Simulation summary

Crystal; Space group; System; Theory; Remark; Result
FrRb2Ag3As2; R-3m; -; PBEsol; doubtful; static k value 12.8
W4AlC2As; P-6m2; -; BEEF-vdW; -; formation energy from the elements 0.14 eV/atom
Sr4GeTe5; I4/mmm; -; PBEsol; -; volume 34.2 Å³ per atom
K4HClBr2; P2/m; -; M06-SX; -; computed energy gap 4.95 eV
ordered In0.75Ga0.25Se0.75S0.25; R3m; sheared by +3% between the [1-100] and [0001] axes; rVV10; -; softest optical mode frequency at q = 0 (negative if unstable) 13.67 1/cm
WRhPtNi; I-4m2; -; PBEsol; -; bulk modulus K 307 GPa
HfTiZnIn; P4mm; -; PBEsol; -; "elastic stiffness constant C13 92.08 GPa; elastic stiffness constant C33 154.4 GPa; elastic stiffness constant C44 82.47 GPa; VRH Poisson's ratio 0.300; longitudinal wave velocity of the polycrystalline aggregate 4.397 km/s; transverse acoustic velocity v_T in polycrystalline form 2.350 km/s"
TiAuAl; F-43m; -; HSE06; -; computed minimum vertical band gap 1.245 eV
ZrNi2B2; I4/mmm; -; r2SCAN; -; "near-Fermi-level density of states (DOS, window half-width ≈ 0.4 eV) 0.538 states/eV per atom; highest Γ-point phonon frequency of the simulation cell 664.0 1/cm"
ScRhPd2; P4/mmm; -; LDA; -; formation energy from the elements -0.73 eV/atom
Cd3Al3Sb3SO2; Cm; -; r2SCAN; -; "density 4.899 g/cm³; average nearest-neighbor distance 2.212 angstrom; length of lattice vector a 7.174 angstrom; b-axis length 12.45 angstrom; unit cell dimension c 6.846 angstrom; conventional unit cell angle β 110.0 °"
Ba2CuO2F; R-3m; (0001) in-plane biaxial strain of -1%; r2SCAN+D3(BJ)-ATM; without LO-TO splitting; highest optical phonon frequency at Γ 647 1/cm
In4AlP2N3; Imm2; -; PET-MAD-S 1.6 (machine-learned potential); -; volume 18.0 Å³ per atom
Sn2MnTe4; C2/m; -; r2SCAN+rVV10; -; net magnetization 0.57 Bohr magnetons per atom
MgHf2C; R3m; -; LDA; doubtful: it includes the strain energy of another functional's geometry; formation energy from the elements -0.51 eV/atom
RhSbS; P213; -; HSE06; -; computed energy gap 1.50 eV